DFT results

Within PBEsol, Ca2F3Cl (R3m) is found to have a volume of 16.5 Å3/atom.

cubic BiSn (Fm3̄m, no. 225) (-1% axial strain in the [110] direction) was studied in PBE+D3(BJ) (remark: doubtful: the k-mesh, or the interpolation on it, may be too coarse), where its density of states N(E) averaged over approximately E_F ± 0.2 eV equals 0.564 states/eV per atom and its Fermi-surface average of v_F equals 13.02 10⁵ m/s.

monoclinic Zn₂InAl₃O₈ (Cm, no. 8) (+1% axial strain in the [100] direction) was studied in PBEsol+D3(BJ), where its energy relative to the unstrained structure equals 0.866 meV per atom and its σ (uniaxial, tension positive) equals 2.656 GPa.

monoclinic Sc₄Se₃Te₃ (C2/m, no. 12) was studied in LDA, where its computed band gap equals 0.24 eV.